[optB86b-vdW] ZrTaC2 [R-3m, no. 166], V_Ta^0 defect, 28 atoms/cell: density of states within about 0.4 eV of the Fermi level = 0.256 states/eV per atom
[PBE+D3(BJ)] InTe [P63/mmc], sheet, 3 layers: cleavage energy = 0.30 J/m2
[PET-OMat-S (machine-learned potential)] ordered Ga0.2Al0.8As [Cm, no. 8]: shear modulus (Hill average) = 39.72 GPa, Young's modulus (Hill average) = 99.05 GPa, Poisson's ratio (Hill average) = 0.247, Vickers hardness (empirical estimate) = 5.998 GPa, longitudinal speed of sound in a polycrystal = 5.514 km/s, transverse speed of sound in a polycrystal = 3.197 km/s
[PBE+D3] GaH3 (gallium trihydride) [Fd-3m, no. 227]: bulk modulus = 33 GPa
[LDA] r-BN [R3m], sheet, 3 layers (remark: doubtful): electron affinity = 1.77 eV [experiment: BN (cubic, F-43m): electron affinity = -0.3 eV]
[GGA-PBE] CSi4(010) slab [C2/m, no. 12], film 7.0 angstroms in thickness: density of states within about 0.2 eV of the Fermi level = 0.157 states/eV per atom
[GGA-PBEsol] Ni3Sn3Bi [Cm], (010) surface, 8.2 Å film: density of states within about 0.2 eV of the Fermi level = 0.673 states/eV per atom
[r2SCAN+D3(BJ)] SiSSe [P3m1, no. 156], isolated sheet, 1-layer: electron effective mass = 0.25 m_e
[rev-vdW-DF2] GeBi2Se2Te2 [R3m, no. 160] (remark: doubtful): electron effective mass = 0.15 m_e
[r2SCAN+D4] corundum (aluminum oxide), (0001) facet, film 4.3 angstroms in thickness: electron affinity = 1.75 eV [experiment: Al2O3 (phase not stated): electron affinity = 1 eV]
[PET-OMat-S (machine-learned potential)] Mn2CoNiP2 [P21/m], (010) surface, 5.1 Å film: surface energy = 1.88 J/m2
[PBE+D3(BJ)] Hf2TiS6 [C2/m, no. 12] (remark: doubtful): electron effective mass = 0.62 m_e
[GGA-PBE] Ti3CN2 [P-3m1, no. 164], Zr_Ti defect (next to 6 N), 1-in-12 replacement: substitution energy = 0.30 eV
[GGA-PBEsol] AgInCr4Se8 [F-43m], neutral Ag-on-Cr antisite, 28-atom cell: net spin moment of the cell = 19.25 μB, largest spin moment on one atom = 2.751 μB
[rev-vdW-DF2] HfB2 (hafnium diboride), thin (11-20)-oriented layer, around 8 Å in thickness: density of states within about 0.2 eV of the Fermi level = 0.438 states/eV per atom
[GGA-PBEsol] LaSi2TaO8 [I-4m2, no. 119], Sb_Si defect (site 1 of 2), dopant: Sb, 25%: lattice constant a = 6.939 Å, lattice constant c = 6.197 Å, mean distance from the doped site to its 4 nearest neighbours = 1.983 Å, change in volume per atom = 5.808 %
[LDA] ordered CuIn0.5Ga0.5O2(11-20) slab [P-3m1, no. 164], film 7.8 angstroms in thickness (remark: doubtful: it includes the strain energy of another functional's geometry): surface energy = 1.01 J/m2
[PET-OMat-S+D3(BJ) (machine-learned potential)] AsGaSe2Te [Cm]: volume = 23.5 Å³/atom
[r²SCAN] ordered Sn0.5Ge0.25Si0.25O2 [C2/m, no. 12], V_O^0 defect (next to 1 Ge and 2 Sn), 36 atoms/cell: computed widest gap near the Fermi level = 2.399 eV, computed gap between filled and empty levels = 2.399 eV
[r²SCAN] Th3B2C3 [P2/m], O substituting for B, 1 in 8: lattice constant a = 3.746 Å, lattice constant b = 3.780 Å, lattice constant c = 9.231 Å, mean distance from the doped site to its nearest neighbour = 1.390 Å, change in volume per atom = -0.821 %
[PBE+D3(BJ)] SnGe2 [P-6m2, no. 187], Ge_i^0 defect, 36 atoms/cell (remark: doubtful): net spin moment of the cell = 0.331 μB, largest spin moment on one atom = 0.044 μB
[PET-OMAD-S (machine-learned potential)] Zr3CN2 [P-3m1, no. 164]: shear modulus (Hill average) = 144.4 GPa, Young's modulus (Hill average) = 357.9 GPa, elastic constant C11 = 413.0 GPa, elastic constant C12 = 127.3 GPa, elastic constant C13 = 150.3 GPa, elastic constant C33 = 380.7 GPa
[PET-MAD-S 1.6 (machine-learned potential)] ordered Mo0.5W0.5Se1.5Te0.5 [P3m1, no. 156], As_Se defect (site 4 of 6), 1-in-18 replacement (remark: doubtful: it includes the strain energy of another functional's geometry): substitution energy = 1.06 eV
[GGA-PBE] YSc2InN4 [I-4m2], (100) surface, 9.3 Å film: ionization potential = 3.72 eV